First-principles data

| compound | space group | expt. | functional | E_f [eV per atom] |
|---|---|---|---|---|
| orthorhombic Y2W3O12 | Pbcn | formation enthalpy = -4740 kJ/mol | HSE06 | -2.72 |